{"compound": "hexagonal Pt3Ru3MoTa", "space_group": "P-6m2", "system": "Fe_Ru center, 1 out of 9", "method": "HSE06 hybrid DFT", "remark": "doubtful: it includes the strain energy of another functional's geometry", "ΔE_sub [eV]": 0.34}
{"compound": "Ga8Te5S3", "space_group": "P3m1", "system": "Sb substituting for S (site 2 of 3), 1 in 9", "method": "DFT-LDA", "remark": "doubtful: it includes the strain energy of another functional's geometry", "ΔE_sub [eV]": 1.31}